We ran DFT (r2SCAN) on the I2 stacking fault on (0001) in a random wurtzite Al0.917Sc0.083N alloy (without segregation) (remark: this method missed its lab check) and found that its fault energy is 271 mJ/m².

When La-doped orthorhombic Pbcn HfO₂ with 6.25% of cation sites doped and charge-compensating O vacancies on 1.56% of O sites (zero external stress, random alloy modelled by one Hf₃₀La₂O₆₃ SQS) is calculated with DFT-PBEsol (remark: not checked against measurements), the shortest edge of the pseudocubic cell is 4.963 Å, the middle edge of the pseudocubic cell is 5.216 Å and the longest edge of the pseudocubic cell is 5.671 Å.

When bis(2,4-dimethylpentadienyl)ruthenium adsorbed on a full inhibitor layer of bis(dimethylamino)dimethylsilane (bound by SiMe2(NMe2)2 + H* → SiC4H12N* + C2H7N; 2.1 per nm²) on amorphous SiO2 with 4.1 OH per nm² (1.45 nm² cell) is calculated with ωB97M-V//r2SCAN+rVV10 (remark: not checked against measurements; one patch of a glass that a learned potential made; the slab has a lower form), the molecular adsorption energy (negative if bound) is -0.99 eV.

We ran r2SCAN+rVV10 on Pt vacancy in freestanding monolayer 1T-PtSe₂ (remark: an unsure charge correction; such values missed their lab check) and found that its transition level above valence band (-1/-2) is 2.15 eV, its transition level below conduction band (-1/-2) is -0.58 eV and its transition level relative to the vacuum level (-1/-2) is -3.80 eV.

We ran DFT (r2SCAN) on a free-standing 0.64 nm diameter [0001] nanowire of Ru in P63/mmc (10 atoms per repeat) and found that its share of the bulk's bonds lost in the ideal cut (bonds of up to 3.17 Å) is 40 % and its share of undercoordinated atoms in the ideal cut is 100 %.

When the reaction OH* + CF3COOH → O2CCF3* + H2O (surface group's replacement) on MgO(111) hydroxylated to 13.1 bridging OH per nm² (0.91 nm² slab cell) is calculated with HSE06-D3(BJ)//r2SCAN+rVV10 (remark: not checked against measurements), the adsorption energy before reaction (negative if bound) is -0.10 eV, the reaction energy (from the separated reactants to the separated products) is -0.86 eV, the reaction energy (from the separated reactants to the adsorbed products, before desorption) is -1.35 eV and the desorption energy of the gaseous product is 0.49 eV.

We ran r2SCAN ΔSCF on r2SCAN+rVV10 geometries on a surface O atom (bonded to 3 Mo, and to Zr of the adsorbate; 0.1 Å above the adsorbate-free surface's top heavy atom; one of 2 alike) beside reacted ZrCp(NMe2)3 (split into C9H17N2Zr (on Mo and O) and C2H6N (on Mo)) on Mo(110), with half a layer of O in threefold hollows (2×1) (coverage 0.89 per nm²) (remark: its lab check passed, but had no case like this; other products may be lower) and found that its core-level O 1s binding energy (from the Fermi level, calibrated to one measured line) is 530.70 eV.

We ran RPBE//rev-vdW-DF2 on adsorbed SiHCH₂CHCH₂ on the Si-terminated (011) facet of PtSi (axes chosen so that b < a < c) (remark: the same calculation in rev-vdW-DF2 missed its lab check) and found that its formation energy (against CH4(g), SiH4(g) and H2(g)) is 2.45 eV.